## Sn$_{3}$PbS$_{3}$Se [Pmmm, orthorhombic]
HSE06 hybrid DFT results
remark: doubtful: it includes the strain energy of another functional's geometry
ΔH$_{mix}$ relative to Pb$_{4}$S$_{3}$Se (Pmmm) and Sn$_{4}$S$_{3}$Se (Pmmm): -1.047 meV/atom

## SnPb$_{3}$S$_{3}$Se [Pmmm, orthorhombic]
PET-OMat-S (machine-learned potential) results
remark: doubtful: the cell and its end members may not have kept one structure
ΔH$_{mix}$ relative to Pb$_{4}$S$_{3}$Se (Pmmm) and Sn$_{4}$S$_{3}$Se (Pmmm): 3.580 meV/atom